DFT results

When the reaction Si-H + H2S → Si-SH + H2 of one molecule with one Si-H bond in amorphous Si40C44H60 (SiC:H, [H] = 42 at.%) (at one 1.49 Å bond picked for a low product, with the attacked Si bonded to 1 H and 3 C, and the leaving H to 1 Si, in the product) is calculated with r²SCAN+rVV10 (remark: the glass is a bond-switching model), the Si···S separation of the attacked centre and the guest molecule's S is 2.17 Å.